Computed values

PBEsol on HSE06 geometries predicts that an O vacancy (charge +2; 0.4 Å into the orthorhombic Hf0.5Zr0.5O2 from the interface; nearest its centre are O at 1.6 Å, Hf at 2.2 Å and Zr at 2.3 Å) in a stack of orthorhombic Hf0.5Zr0.5O2(100) film on an amorphous SiO2 substrate (remark: atoms' shifts narrowly missed their lab check; one small model of the interface; the alloy is an ordered stand-in; atoms move off their sites) has an initial-state Zr 3d binding-energy shift caused by the defect (one atom 3.5 Å from the defect's centre) of 0.51 eV, an initial-state O 1s binding-energy shift caused by the defect (one atom 3.6 Å from the defect's centre, the lower in value of 2 sorts there) of 0.37 eV and an initial-state O 1s binding-energy shift caused by the defect (mean over 2 atoms 3.6 Å from the defect's centre, the higher in value of 2 sorts there) of 0.47 eV.